Task: estimate the PET-OMAD-S (machine-learned potential) result for rhombohedral Sn₄TeSeS₆ [R3m, rhombohedral].
Answer: S-wave velocity of the polycrystalline material 2.224 km/s and elastic Debye temperature θ_D 252.8 K

Q: What does DFT-PBEsol give for tetragonal Ag₂Rh₃Zn [P4/mmm, tetragonal]?
A: The S-wave velocity of the polycrystalline material is 2.286 km/s and the elastic Debye temperature θ_D is 314.3 K.

Task: estimate the PET-MAD-S 1.6 (machine-learned potential) result for Fr2Na2TeSe [Imma].
Answer: S-wave velocity of the polycrystalline material 1.092 km/s and elastic Debye temperature θ_D 108.2 K

Q: What does HISS give for rhombohedral La₂YScO₆ [R3, rhombohedral]?
A: The S-wave velocity of the polycrystalline material is 3.126 km/s and the elastic Debye temperature θ_D is 422.5 K.

Q: What does DFT-PBEsol give for Si3N2O3 [Cmcm]?
A: The S-wave velocity of the polycrystalline material is 5.914 km/s and the elastic Debye temperature θ_D is 947.0 K.

Q: What does PET-OMat-S (machine-learned potential) give for Sr3CaRh6Mg2 [R3m]?
A: The S-wave velocity of the polycrystalline material is 2.105 km/s and the elastic Debye temperature θ_D is 258.1 K.

Task: estimate the DFT (r2SCAN) result for orthorhombic AgSbO₂ [Pnma, orthorhombic].
Answer: S-wave velocity of the polycrystalline material 1.356 km/s and elastic Debye temperature θ_D 174.5 K

Q: What does SevenNet-0 (machine-learned potential) give for MgHg2Be2ZnS6 [Cm]?
A: The S-wave velocity of the polycrystalline material is 2.306 km/s and the elastic Debye temperature θ_D is 280.8 K.

Task: estimate the PET-OMAD-S (machine-learned potential) result for orthorhombic MgSiAsP [I2₁2₁2₁, orthorhombic].
Answer: S-wave velocity of the polycrystalline material 3.026 km/s and elastic Debye temperature θ_D 360.1 K

Q: What does MACE-MPA-0 (machine-learned potential) give for Cs2KTl3I6 [Cm]?
A: The S-wave velocity of the polycrystalline material is 0.999 km/s and the elastic Debye temperature θ_D is 89.79 K.

Task: estimate the DFT-PBEsol result for orthorhombic Sc₂O₂S (scandium oxysulfide) [Immm, orthorhombic].
Answer: S-wave velocity of the polycrystalline material 3.994 km/s and elastic Debye temperature θ_D 534.7 K

Q: What does DFT-PBEsol give for monoclinic ScCuSnS₃ [P2₁/m, monoclinic]?
A: The S-wave velocity of the polycrystalline material is 2.200 km/s and the elastic Debye temperature θ_D is 275.0 K.

Q: What does DFT-PBEsol give for monoclinic Na₂ThSnS₄ [P2/m, monoclinic]?
A: The S-wave velocity of the polycrystalline material is 2.285 km/s and the elastic Debye temperature θ_D is 262.2 K.

Q: What does DFT (r2SCAN) give for FeGa2Se4 [I-42m]?
A: The S-wave velocity of the polycrystalline material is 2.228 km/s and the elastic Debye temperature θ_D is 254.6 K.

Task: estimate the PET-OMAD-S (machine-learned potential) result for monoclinic Al₃GaSnSb₂Te [Cm, monoclinic].
Answer: S-wave velocity of the polycrystalline material 2.372 km/s and elastic Debye temperature θ_D 254.5 K

Task: estimate the SevenNet-l3i5 (machine-learned potential) result for MoCoRh5Ga [Pmmm].
Answer: S-wave velocity of the polycrystalline material 2.682 km/s and elastic Debye temperature θ_D 373.1 K

Q: What does DFT-PBEsol give for trigonal Co₆N [P-31m, trigonal]?
A: The S-wave velocity of the polycrystalline material is 3.338 km/s and the elastic Debye temperature θ_D is 519.9 K.

Q: What does MACE-MPA-0 (machine-learned potential) give for monoclinic V₁₀InGa [C2/m, monoclinic]?
A: The S-wave velocity of the polycrystalline material is 2.950 km/s and the elastic Debye temperature θ_D is 406.7 K.

Task: estimate the PET-OMat-S (machine-learned potential) result for monoclinic Li₂RbPSeS₃ [Cm, monoclinic].
Answer: S-wave velocity of the polycrystalline material 2.210 km/s and elastic Debye temperature θ_D 254.8 K

Task: estimate the DFT-PBEsol result for monoclinic K₂AcLaO₄ [P2/m, monoclinic].
Answer: S-wave velocity of the polycrystalline material 2.499 km/s and elastic Debye temperature θ_D 310.8 K

Q: What does DFT (r2SCAN) give for tetragonal Ag₂CuRu [P4mm, tetragonal]?
A: The S-wave velocity of the polycrystalline material is 2.007 km/s and the elastic Debye temperature θ_D is 274.3 K.

Task: estimate the MACE-MPA-0 (machine-learned potential) result for tetragonal HfZrGe₂O₈ [I-4m2, tetragonal].
Answer: S-wave velocity of the polycrystalline material 3.506 km/s and elastic Debye temperature θ_D 510.4 K

Task: estimate the hybrid DFT (HSE06) result for trigonal BaSr₂TiSn₂O₉ [P3m1, trigonal].
Answer: S-wave velocity of the polycrystalline material 4.074 km/s and elastic Debye temperature θ_D 572.0 K

Q: What does PET-OMAD-S (machine-learned potential) give for Hf3InN4 [Pm-3m]?
A: The S-wave velocity of the polycrystalline material is 3.220 km/s and the elastic Debye temperature θ_D is 468.6 K.

Measurements on RbCl (NaCl type, Fm-3m) find a Debye temperature of 168 K (calorimetric). Measurements on RbCl (rock salt, Fm-3m) find a transverse speed of sound of 1.662 km/s (300 K, Hill average from single-crystal stiffnesses, ultrasonic pulse).
Task: estimate the DFT-PBEsol result for hexagonal RbCl (rubidium chloride) [P6₃/mmc, hexagonal].
Answer: S-wave velocity of the polycrystalline material 1.658 km/s and elastic Debye temperature θ_D 168.7 K

Task: estimate the PET-OMat-S (machine-learned potential) result for monoclinic RbNa₂Ce₃S₆ [C2/m, monoclinic].
Answer: S-wave velocity of the polycrystalline material 2.355 km/s and elastic Debye temperature θ_D 258.9 K

Task: estimate the SevenNet-l3i5 (machine-learned potential) result for monoclinic Hf₂ZrN₄ [C2/m, monoclinic].
Answer: S-wave velocity of the polycrystalline material 3.334 km/s and elastic Debye temperature θ_D 463.5 K

Q: What does DFT-PBEsol give for monoclinic Cs₃La₂ScS₆ [Cm, monoclinic]?
A: The S-wave velocity of the polycrystalline material is 2.194 km/s and the elastic Debye temperature θ_D is 236.2 K.

Task: estimate the PBEsol+D3(BJ) result for orthorhombic CdBe₃SeTe₃ [Amm2, orthorhombic].
Answer: S-wave velocity of the polycrystalline material 2.346 km/s and elastic Debye temperature θ_D 275.4 K

Q: What does DFT-PBEsol give for tetragonal Hf₅NbPd₂ [I4/mmm, tetragonal]?
A: The S-wave velocity of the polycrystalline material is 1.943 km/s and the elastic Debye temperature θ_D is 244.1 K.

Q: What does DFT-PBEsol give for triclinic BeInAlTeSe₃ [P1, triclinic]?
A: The S-wave velocity of the polycrystalline material is 2.193 km/s and the elastic Debye temperature θ_D is 247.6 K.

Task: estimate the DFT-PBEsol result for rhombohedral SrAg₂Ga [R-3m, rhombohedral].
Answer: S-wave velocity of the polycrystalline material 1.864 km/s and elastic Debye temperature θ_D 215.7 K